revTPSS predicts that Pb$_2$ZrRuO$_6$ in P4mm, tetragonal (at 8 gigapascals) (remark: doubtful: it includes the strain energy of another functional's geometry) has an enthalpy relative to the Fm-3m structure of 34.65 meV/atom.
SCAN gives In$_2$Cu in P4/mmm, tetragonal (at 20 gigapascals) (remark: doubtful: it includes the strain energy of another functional's geometry) an enthalpy relative to the Fm-3m structure of 136.7 meV/atom.